DFT results

With HSE06, we obtain for the (0001) surface of Pd2Ag7 [P-31m] (6.9 Å film) a computed energy band gap of 0.00 eV. With MS-B86bl, we obtain for Zr4TiPt [Amm2] (remark: doubtful: it includes the strain energy of another functional's geometry) a mixing energy relative to Ti5Pt and Zr5Pt in the Cmmm structure of 20.80 meV per atom. Calculations on TaNb3P4 [Cm] with SevenNet-l3i5 (machine-learned potential) yield an E_form of -0.99 eV per atom. With HSE06, we obtain for neutral C in an interstitial position in BaMg2InGa [I4mm] (25-atom cell, from the pure elements) (remark: doubtful: it includes the strain energy of another functional's geometry) a defect formation enthalpy ΔHf of 2.25 eV. Calculations on VS2N3Cl2 [P-1] with rev-vdW-DF2 yield an E_form of -0.40 eV per atom. Calculations on the (110) surface of Ba3Ag4Sn2 [C2/m] (8.9 Å film) with HSE06 yield a workfunction of 3.41 eV. With PBEsol, we obtain for an Au-for-Pt substitution in Zr4PtCu [P4/mmm] (1 in 4) a density of states within about 0.4 eV of the Fermi energy of 0.730 states/eV per atom. With r2SCAN, we obtain for a Sr2AgGa(010) slab [Amm2] (6.8 Å film) a specific surface energy of 0.65 J m⁻². With HSE06, we obtain for PrNiO2 [P4/mmm] (remark: doubtful) a net magnetic moment μ of 0.26 Bohr magnetons per atom. Calculations on a HgPb2Br4(001) slab [C2/m] (14.4 Å film) with HSE06 yield a computed energy band gap of 2.85 eV. Calculations on PtCu3 [R-3m] with r2SCAN+D3(BJ)-ATM yield a density of states within about 0.2 eV of the Fermi energy of 0.336 states/eV per atom. With mBEEF, we obtain for a neutral Sc-on-In antisite (9-fold site) in Sc3Pd2In4 [P-6] (27-atom cell, from the pure elements) (remark: doubtful: it includes the strain energy of another functional's geometry) a defect formation enthalpy ΔHf of 1.65 eV.